Zr$_{3}$Ge$_{3}$N$_{8}$ (space group R$\bar{3}$m), substitutional C on the N site (CN) (next to 3 Ge and 1 Zr), 1 out of 16
functional: PBEsol
lattice constant a: 6.093 Å
lattice constant c: 15.59 Å
mean distance from the doped site to its 4 nearest neighbours: 2.123 Å
change in volume per atom: 1.040 %